LaZnAl (Pnma), neutral aluminum-on-zinc antisite defect, 24 atoms/cell by GGA-PBEsol => density of states within about 0.4 eV of the Fermi energy 0.615 states/eV per atom
MgCd₂Hg₂Te₅ (Cm) by GW (G₀W₀@r2SCAN) => calculated widest band gap in the vicinity of the Fermi level 1.000 eV, calculated E_gap (HOMO-LUMO) 1.000 eV